DFT results

low-density a-InGaZnO4 model with ρ = 4.75 g·cm⁻³, Zn atom (bonded to 3 O; to 4 O without the defect; 2.55 Å from the defect) at an O vacancy holding two H (charge +2; as one H on metal and a hydroxyl; the missing O was bonded to 2 In and 1 Zn; nearest metals In at 2.0 Å, Zn at 2.5 Å, Zn at 2.8 Å, Zn at 3.7 Å and Ga at 4.0 Å) | HSE06 on r2SCAN geometries (remark: such values missed their lab check; a learned potential made the glass; includes a lasting rearrangement of the glass) | ⁶⁷Zn NQCC (C_Q): 57.8 MHz